Computed values

crystal; symmetry; functional; result
Mg6SSe2Te3; Pm; DFT (r2SCAN); "mass density 3.420 g/cc; mean distance to the closest neighbouring atom 2.594 Å; lattice constant a 7.531 Å; b-axis length 4.358 Å; lattice parameter c 10.63 Å; β (conventional cell) 90.55 degrees"
Po₂Rb₃TaTe₂; Fmm2; DFT (r2SCAN); "mass density 5.091 g/cc; mean distance to the closest neighbouring atom 3.021 Å; lattice constant a 11.67 Å; b-axis length 13.63 Å; lattice parameter c 9.107 Å; average nearest-neighbor distance for tellurium atoms 2.606 Å"